DFT results

compound	space group	system	method	result
(012)-oriented monoclinic ordered TiGe0.75Si0.25 surface	P21/m, #11	-	r2SCAN meta-GGA	surface energy 1.50 J/m²
tetragonal LaGa2Al2	I4/mmm, #139	-	r2SCAN meta-GGA	phonon-limited resistivity at 300 K along the best direction in r2SCAN, with any correction for spin-orbit coupling 15.72 μΩ cm
rhombohedral HgSi8S	R3m, #160	-	r²SCAN+rVV10	density 3.63 g/cm³; energy above competing phases 51 meV/atom; cohesive energy 4.30 eV/atom
LiRuIn2	Fm-3m	(111) surface	r²SCAN+rVV10	work function 3.56 eV